Computed values

* Ba2YCu3O7 (space group Pmmm): revPBE+D3 (remark: the same as without the splitting, since it is a metal in revPBE+D3) maximum phonon frequency at Γ with the non-analytical term correction 584 cm-1
* Tl2TeI6 (space group P21/c): MS2 E_form -0.35 eV atom⁻¹